Computed values

crystal; space group; system; functional; cell parameter a [angstrom]; c lattice constant [angstrom]; crystallographic density Dx [g cm⁻³]; nearest-neighbor distance averaged over all atoms [angstrom]; minimum first-shell distance around N [angstrom]; distance from nitrogen to the furthest atom in its first coordination sphere [angstrom]; experiment
CaGaN; P4/nmm; -1.6% biaxial strain parallel to (001); PBEsol; 3.482; 7.513; 4.514; 2.036; 1.847; 1.847; "unstrained CaGaN (Z phase, filled θ-CuTi type, P4/nmm): a = 3.57, c = 7.558 Å; unstrained CaGaN (phase not stated): density 4.268 g/cm³ (tetragonal, X-ray density)"